## rhombohedral CoNbO₃ in R3̄
r2SCAN results
remark: not the ground state
V/N: 11.0 Å^3/atom

## BaSrSc2Se6 in Cm
PBEsol results
V/N: 28.0 Å^3/atom